{"compound": "H6O2ICl", "space_group": "R3m", "system": "-1% biaxial strain in the (0001) plane", "method": "r2SCAN+D3(BJ)", "volume [Å³/atom]": 13.7}